Computed values

Ta4Al4Si2C9 (P-3m1) by r²SCAN -> shear modulus 169 GPa, Young's modulus 410 GPa
pyrochlore yttrium pyrogermanate (Fd-3m) by HSE -> magnetic moment 0.0 μB per atom
Zr6ON5 (C2/m) by r²SCAN -> volume 12 Å³ per atom
Ag3Fe3Ga2Se8 (P-4) by r²SCAN -> bulk modulus 59 GPa
PdSn (P63/mmc), (20-21) surface by r²SCAN -> surface energy 1.0 J/m²
GdAl23GeSi5O48 (P1) by r²SCAN -> volume 10 Å³ per atom
Al2(CN2)3 (Imm2) by r²SCAN -> density 1.15 g/cm³, cohesive energy 5.79 eV/atom
PbSn9O20 (301) (P2/m), against: water by band alignment (HSE06, as a correction to r2SCAN+rVV10) -> margin for making hydrogen at pH 7 by HSE06 -2.56 eV, margin for making oxygen at pH 7 by HSE06 3.80 eV, limiting margin for splitting neutral water by HSE06 -2.56 eV
CoIr2Zn (Fm-3m) by r²SCAN -> magnetic moment 1.0 μB per atom
CsIn3Br6 (110) (Pnnm) by r2SCAN+rVV10 -> surface energy 0.2 J/m²
AgCuIn2Te4 (I-42m) by r2SCAN+rVV10 -> magnetic moment 0.0 μB per atom
Sc3Si2 (P4/mbm), elements: metals by r²SCAN -> energy of the cheapest swap of two unlike atoms 3.60 eV
bismuth nickelate (R3) by r2SCAN+U -> volume 12 Å³ per atom
PrAl2Si2 (P-3m1) by r²SCAN -> formation energy -0.4 eV per atom
In3Se3S (P-3m1) by r2SCAN+rVV10 -> density 5.62 g/cm³, energy above competing phases 28 meV/atom, cohesive energy 3.38 eV/atom
Li7Co8GaC32O32 (R3m) by r²SCAN -> calculated band gap 3.8 eV